First-principles data

polar orthorhombic (Pca21) ZrO2 with Al on 3.12% of the cation sites and Cl on 1.56% of the anion sites, stress-free, one quasi-random Zr31AlO63Cl cell; r2SCAN+rVV10; ECN(Cl): 2.6; mean bond length at Cl sites: 2.395 angstrom